Computed values

[r2SCAN] SiSn [P63mc, hexagonal], +1% biaxial strain in the (0001) plane: cell volume per atom = 28 Å³/atom